Simulation summary

| Crystal | Symmetry | Case | Functional | Result |
|---|---|---|---|---|
| tetragonal InAl₃P₂As₂ | P4̄m2, tetragonal | uniaxial [110] strain of +2% | GFN1-xTB (tight binding) | strain-induced change in total energy 1.398 meV atom⁻¹; uniaxial stress (tension positive) 1.033 GPa |
| monoclinic BaAu₂SiTe₃Se | Cm, monoclinic | constrained to the BaAg₂SiTe₃Se lattice | DFT-r2SCAN | DOS within ~0.2 eV of EF 0.018 states/eV per atom |